First-principles data

| Crystal | System | Method | Remark | Result |
|---|---|---|---|---|
| the gas-phase oxidative addition RhCp + NH3 → RhH(NH2)Cp | - | transition-state theory with Eckart tunneling on PW6B95-D3(BJ)//ωB97X-D3(BJ) | the same calculation in ωB97M-V missed its lab check on rates; needs a change of spin, so may be far slower; may be far slower at low pressure | log10(k∞/cm³ molecule⁻¹ s⁻¹) at 100 °C on the triplet surface -15.5; log10(k∞/cm³ molecule⁻¹ s⁻¹) at 200 °C on the triplet surface -14.9; log10(k∞/cm³ molecule⁻¹ s⁻¹) at 300 °C on the triplet surface -14.4; log10(k∞/cm³ molecule⁻¹ s⁻¹) at 400 °C on the triplet surface -14.1 |
| an intermediate of the gas-phase ligand exchange InF3 + AlCl3 → InClF2 + AlCl2F | singlet, with both the old and the new bonds | PBE0-D3(BJ)//ωB97X-D3(BJ) | not checked against measurements | ΔH(298 K) relative to separated reactants -205.9 kJ mol⁻¹ |
| added In atom in a-SiO2 | defect charge +1, ensemble average over cells | r²SCAN | this method missed its lab check; a learned potential made the glass | ΔE‡ for 10 Å migration from the lowest-energy site 0.85 eV |
| Sc,F-codoped polar orthorhombic HfO2 (Pca2₁) with Sc on 3.12% of cation sites and F on 1.56% of anion sites | zero external stress, one special quasi-random Hf31ScO63F cell, domain-wall-free switching with interchange of the spacer and polar layers | HSE06 on r2SCAN+rVV10 geometries | not checked against measurements; may be too low, as this method's own top may lie elsewhere; another path to the same state is lower | polarization switching barrier 54.9 meV per formula unit |